Calculated properties

Within perturbation theory for the dielectric response (r2SCAN), Sr2MgP2 in Ibam is found to have an electronic dielectric constant used for the polaron calculation of 6.89.

LiBaP in P6_3/mmc was studied in perturbation theory for the dielectric response (r2SCAN), where its electronic dielectric constant used for the polaron calculation equals 7.47.

Within perturbation theory for the dielectric response (r2SCAN), Zn2AlAsSe2 in Imm2 is found to have an electronic dielectric constant used for the polaron calculation of 7.01.

Within perturbation theory for the dielectric response (r2SCAN), BaIn2Te4 in I-4 is found to have an electronic dielectric constant used for the polaron calculation of 7.28.

Ba2HfSe4 in I4/mmm was studied in perturbation theory for the dielectric response (r2SCAN), where its electronic dielectric constant used for the polaron calculation equals 7.17.